Simulation summary

Calculations on a regular Ga-O bond near the interface of SiO2 on the polar faces of GaN (0.0 Å into the GaN from interface 1, the Ga face, (0001), of GaN against SiO2, total charge 0, reaction: Ga-O + H2 → Ga-H + H-O) with HSE06 + transition-state theory with a kT/h prefactor (remark: one path at one site in one model; an end point may not be fully relaxed; not checked against measurements) yield a log10 k_−1 (k_−1 in s⁻¹, reverse step, ZPE-corrected) at 125 °C of 1.6 and a log10 k_−1 (k_−1 in s⁻¹, reverse step, ZPE-corrected) at 400 °C of 6.5.